According to SCAN, cubic BaTiO3 (Pm-3m) has a calculated VBM–CBM gap of 2.3 eV. When BaTiO3 (Pm-3m) is measured, the band gap is 3.41 eV (thermal gap from high-temperature equilibrium conductivity (above 600 C), conductivity minimum vs PO2).
At the r2SCAN level, Hf2 Mg1 O6 Zn1 (R3) shows a density ρ of 7.936 g/cm³, an a-axis length of 5.258 Å, a c-axis length of 14.23 Å, a mean separation ⟨d⟩ between zinc and its 3 closest neighbors of 2.011 Å and a mean separation ⟨d⟩ between magnesium and its 3 closest neighbors of 2.028 Å.
At the PBE level, a (110)-oriented surface of N2 Sc1 Y1 (P4/mmm) (film thickness 7.1 Å) shows a surface energy σ of 1.0 J/m2.
At the LDA level, a (010)-oriented surface of Ge1 Si7 (Cmm2) (4.7 Å film with H-terminated surfaces) shows a calculated smallest valence-to-conduction band gap at the same k-point of 1.792 eV.
According to PBE+D3, a (110)-oriented surface of fluorite-type Al$_2$Cu (film thickness 8.2 Å) has a work function of 4.5 eV.
At the HSE06@PBE level, a (11-20)-oriented surface of Mg1 Se2 Zn1 (P3m1) (film thickness 4.1 Å) shows a calculated smallest valence-to-conduction band gap at the same k-point of 3.868 eV.
At the PBEsol level, a (110) surface slab of Ni1 Pt1 Si2 (~9 Å thick) shows an a-axis length of 4.619 Å, a b-axis length of 4.848 Å, a nearest-neighbor distance averaged over all atoms of 2.343 Å and a geometric thickness (center to center of the outermost atoms) of 7.106 Å.
According to LDA, a sheet of NbSSe (P3m1) (4 layers) (remark: doubtful) has a work function of 5.2 eV.